DFT results

- Fe on Ga's site with added H near the interface of amorphous SiO2 on amorphous InGaZnO4, 2.6 Å into the amorphous InGaZnO4 from interface 1: HISS (remark: one site in one model; the glass itself may hold the carrier; not checked against measurements) transition level above valence band of amorphous InGaZnO4 (+1/0) 3.36 eV